{"formula": "Ba2TaGaAs4", "sg": "I-4, no. 82", "case": "(3 1 0) slab", "xc": "DFT (r2SCAN)", "surface energy [J/m2]": 0.5}
{"formula": "Sr3La3Zn2RuO12", "sg": "Cm, no. 8", "xc": "DFT (r2SCAN)", "formation energy [eV/atom]": -2.7}
{"formula": "K2LiVO4", "sg": "Cmc21, no. 36", "xc": "DFT (r2SCAN)", "density [g/cm³]": 2.69, "energy above competing phases [meV/atom]": 10, "cohesive energy [eV/atom]": 4.85}
{"formula": "lithium iridate", "sg": "C2/m, no. 12", "xc": "DFT (r2SCAN)", "shear modulus [GPa]": 64, "Young's modulus [GPa]": 165}
{"formula": "BaSiTeO6", "sg": "P312, no. 149", "xc": "r2SCAN+rVV10", "volume [Å³/atom]": 14}
{"formula": "VMoC2", "sg": "P63/mmc, no. 194", "xc": "DFT (r2SCAN)", "formation energy [eV/atom]": -0.3}
{"formula": "beryllium bicarbonate", "sg": "C2/c, no. 15", "xc": "G0W0@r2SCAN", "computed band gap by G0W0 [eV]": 10.68}
{"formula": "Sc31As10S30", "sg": "P-1", "xc": "r2SCAN+rVV10", "bulk modulus [GPa]": 70}
{"formula": "ScZr3Si4Te4", "sg": "P4mm", "xc": "DFT (PBEsol)", "shear modulus [GPa]": 56, "Young's modulus [GPa]": 140}
{"formula": "KTa10Nb4S4", "sg": "P4/mmm, no. 123", "xc": "DFT (r2SCAN)", "formation energy [eV/atom]": -0.5}
{"formula": "SrRh3O6", "sg": "C2/m, no. 12", "xc": "DFT (r2SCAN)", "bulk modulus [GPa]": 97}
{"formula": "RbNa2LiSc4O8", "sg": "R3m, no. 160", "xc": "hybrid DFT (HSE06)", "computed least direct gap [eV]": 4.89, "computed band gap with spin-orbit coupling [eV]": 4.19, "density [g/cm³]": 3.78, "energy above competing phases [meV/atom]": 30}
{"formula": "ZnMnTeO6", "sg": "P312, no. 149", "xc": "r2SCAN+U", "bulk modulus [GPa]": 151}
{"formula": "Ba2ScCl7", "sg": "P21, no. 4", "xc": "DFT (r2SCAN)", "net magnetic moment [μB/atom]": 0.0}
{"formula": "Y4Ir2CuAg", "sg": "P4/mmm", "xc": "DFT (r2SCAN)", "formation energy [eV/atom]": -0.6}
{"formula": "sodium tellurite", "sg": "P21/c, no. 14", "xc": "derived from HSE06, and from the study of self-trapping (r2SCAN+rVV10, with the carrier's self-interaction removed), with any spin-orbit correction", "computed band gap, with any spin-orbit shift, less the depth of the self-trapped hole's level [eV]": 3.09}